First-principles data

* Y2SiS (I41/amd): vdW-DF mean atomic volume 24 Å³ per atom
* tetragonal IrO4W (I41md): PET-OMat-S (machine-learned potential) mean atomic volume 12 Å³ per atom
* Pb4SnS2Se3 (Cm): hybrid DFT (HSE06) mean atomic volume 28 Å³ per atom
* trigonal ordered CdTe0.5Se0.5 (P3m1): PET-OMAD-S+D3(BJ) (machine-learned potential) mean atomic volume 30 Å³ per atom
* orthorhombic Ag2ClF2 (Fddd): DFT-PBEsol mean atomic volume 16 Å³ per atom
* monoclinic Fe3Ni2Pt5 (P2/m): EAM (force field) mean atomic volume 13 Å³ per atom
* trigonal CoFeMnNi (P3m1): PET-OMat-S (machine-learned potential) mean atomic volume 10 Å³ per atom
* rhombohedral AlInSe3 (R3m): PET-OMAD-S+D3(BJ) (machine-learned potential) mean atomic volume 24 Å³ per atom
* monoclinic Mo3Nb2Ta (P2/m): DFT-PBEsol mean atomic volume 16 Å³ per atom
* monoclinic Co3Si2 (C2/m): DFT (r2SCAN) mean atomic volume 11 Å³ per atom
* orthorhombic AgO6Pd2Pt (Cmmm): DFT (r2SCAN) mean atomic volume 12 Å³ per atom
* cubic CuSeTe (P213): PET-MAD-S 1.6 (machine-learned potential) mean atomic volume 22 Å³ per atom